Computed values

With r2SCAN meta-GGA, we obtain for SiO2 in P6222 (+1.2% uniaxial strain along [0001]) a strain-induced change in total energy of 0.656 meV per atom and a uniaxial stress (+ tensile, − compressive) of 1.309 GPa.

Calculations on tetragonal KAlTe₂ in P4₂/m, tetragonal (+1.5% isotropic strain within the (001) plane) with MACE-MPA-0+D3(BJ) (machine-learned potential) yield a strain-induced change in total energy of 1.077 meV per atom and an average in-plane stress (σxx + σyy)/2 (tensile > 0) of 0.251 GPa.

Calculations on monoclinic Bi₃SbSe₂Te₄ in Pm, monoclinic (-1% isotropic strain within the (010) plane) with r²SCAN+D3(BJ) yield a strain-induced change in total energy of 1.363 meV per atom and an average in-plane stress (σxx + σyy)/2 (tensile > 0) of -0.663 GPa.

With MEAM (force field), we obtain for AuCd-type MoPt (uniaxial strain ε = -0.5% along [100]) a strain-induced change in total energy of 0.417 meV per atom and a uniaxial stress (+ tensile, − compressive) of -1.810 GPa.